First-principles data

formula & case & functional & remark & net spin magnetic moment in charge state +2 [μB] & shortest In-In distance across the vacancy in charge state +2 [angstrom] & max. Hirshfeld spin per atom (In, q = +2) [μB] \\
\hline
As vacancy near the interface of In$_{0.5}$Ga$_{0.5}$As strained in-plane to the InP(001) lattice & z = 9.6 Å into In$_{0.5}$Ga$_{0.5}$As, with z = 0 at interface 2, site surrounded by 2 Ga and 2 In nearest neighbours & HSE06 & one site in one model & 1 & 3.89 & 0.24 \\